## Y3ZrO in Pm-3m, neutral Y interstitial, 40-atom cell, from the pure elements
LAK results
remark: doubtful: it includes the strain energy of another functional's geometry
formation enthalpy: 4.95 eV

## ZnMg2O3, thin film exposing the (001) face, approximately 13 Å thick, {100} in cubic notation, with mercury replacing the outermost zinc
HLE17 results
ionisation energy: 4.16 eV

## rutile RuO2
r2SCAN meta-GGA results
lattice parameter a: 4.482 Å
c-axis lattice parameter: 3.114 Å
lab value: a = 4.51, c = 3.11 Å (tetragonal)

## Pb6S4SeTe in Cm, #8, Te_{S}^0 defect (site 2 of 4), 36-atom supercell
DSH results
computed max. energy gap near E_F: 1.269 eV
computed energy gap between occupied and unoccupied states: 1.269 eV

## (110)-oriented Zn2PdTi surface in F-43m, #216, d_slab = 8.6 Å
HSE06 hybrid DFT results
remark: doubtful: it includes the strain energy of another functional's geometry
specific surface energy: 1.59 J m-2

## In3Ga3P2As4 in P1, Se substituting for As (site 3 of 4), 1 in 8
r²SCAN+D3(BJ) results
remark: doubtful
ΔE_sub: 0.06 eV

## PbZn2Hf3 in P4/mmm, #123
DFT (PBEsol) results
bulk modulus B: 108 GPa

## (111)-oriented CmPd3 surface in Pm-3m, #221, d_slab = 4.7 Å
HSE06 hybrid DFT results
remark: not the ground state
computed electronic band gap: 0.00 eV

## Zr3N2 in R3m, #160
DFT (PBEsol) results
remark: doubtful: the cell is unstable against strain in DFT
elastic stiffness constant C11: 329.7 GPa
elastic stiffness constant C12: 92.95 GPa
elastic stiffness constant C13: 123.2 GPa
elastic stiffness constant C33: 339.7 GPa
elastic stiffness constant C44: -16.05 GPa

## HgRb6S4 in P6_3mc, #186, Tl_{Hg} defect, 1/4 substitution
r2SCAN meta-GGA results
lattice parameter a: 10.46 Å
c-axis lattice parameter: 8.011 Å
⟨d⟩ from the doped site to its 4 NNs: 2.776 Å
relative change in volume per atom: 1.146 %

## GaAlIn8P6Sb4 in C2, #5
r²SCAN+rVV10 results
directionally averaged hole effective mass (harmonic mean): 0.092 mₑ

## (001)-oriented Rh4Ru surface in I4/m, #87, d_slab = 5.7 Å
r2SCAN meta-GGA results
electron work function: 4.87 eV

## La8Bi2As3PTe2 in C2/m
DFT (PBEsol) results
bulk modulus B: 65 GPa

## delta′-Ti2N in I41/amd, (101) surface, 3.7 Å film
HSE06 hybrid DFT results
density of states N(E) averaged over approximately E_F ± 0.2 eV: 0.497 states/eV per atom

## BaIr in P63/mmc, (11-20) surface, 5.3 Å film
BEEF-vdW results
remark: doubtful
density of states N(E) averaged over approximately E_F ± 0.2 eV: 0.640 states/eV per atom

## TaTi2Si4Ge2 in C2, #5
OFR2 results
density of states N(E) averaged over approximately E_F ± 0.4 eV: 0.321 states/eV per atom

## YLa2Mg5 in C2/m, #12, Hf_{Y} defect, 1/4 substitution
HSE06 hybrid DFT results
density of states N(E) averaged over approximately E_F ± 0.4 eV: 0.643 states/eV per atom

## RhMnTiGe, thin film exposing the (110) face, t ≈ 13 Å, outermost Ge atoms replaced with Sn
DFT (PBEsol) results
mean nearest-neighbour distance: 2.539 Å
thickness excluding van der Waals radii: 11.37 Å
separation between a replacement atom and the closest atom in the rest of the thin film: 2.605 Å

## A15 SnTa3, Bi_{Sn} defect, dopant: Bi, 12.5%
DFT (PBEsol) results
density of states N(E) averaged over approximately E_F ± 0.4 eV: 0.945 states/eV per atom

## Zr2GaC in R-3m
HSE06 hybrid DFT results
computed electronic band gap: 0.00 eV

## CoAg4Al3 in R3m, neutral Co vacancy, 32-atom cell, from the pure elements
SevenNet-l3i5 (machine-learned potential) results
formation enthalpy: 1.10 eV

## RhNb7 in R-3m, #166, Rh_{Nb}^0 defect (site 1 of 3), supercell size: 32 atoms, chemical potential limit: Nb-rich
MACE-MPA-0 (machine-learned potential) results
formation enthalpy: 0.61 eV

## (11-20)-oriented TlPbRbBr6 surface in P312, #149, d_slab = 11.3 Å
mBEEF results
ionisation energy: 7.16 eV

## TiLaO3 in P-1, #2, La_{i}^0 defect, 30-atom supercell, referenced to the pure elements
MACE-MPA-0 (machine-learned potential) results
formation enthalpy: 0.58 eV

## (101)-oriented In4AgRh5 surface in P4/mmm, #123, d_slab = 9.4 Å
HSE06 hybrid DFT results
electron work function: 3.84 eV

## Ga4InPd3La2 in C222, #21, Pb_{Ga} defect (site 1 of 3), 1/12 substitution
DFT-LDA results
remark: doubtful: it includes the strain energy of another functional's geometry
ΔE_sub: 0.88 eV

## CoMoSi in F-43m, #216
DFT (PBEsol) results
magnetic moment: 0.18 μ_B/atom

## CaNiGe in P4/nmm, (100) surface, 10.3 Å film
HISS results
computed electronic band gap: 0.00 eV

## K3CrH6 in Fm-3m, (110) surface, 5.9 Å film
HSE12s results
maximum spin magnetic moment on a single atom: 2.449 μB

## (110)-oriented InPd8 surface in I4/mmm, #139, d_slab = 17.6 Å
HSE06 hybrid DFT results
remark: doubtful: it includes the strain energy of another functional's geometry
specific surface energy: 1.44 J m-2

## ZnPrCsTe3 in Cmcm, #63
PBEsol+SOC results
density of states N(E) averaged over approximately E_F ± 0.4 eV: 0.944 states/eV per atom
maximum spin magnetic moment on a single atom: 1.940 μB
magnitude of the largest atomic orbital magnetic moment: 1.613 μB

## SrGa6 in P4/mmm, Si substituting for Ga (3-fold site), 1 in 24
r²SCAN+SOC results
remark: doubtful: it includes the strain energy of another functional's geometry
ΔE_sub: 0.62 eV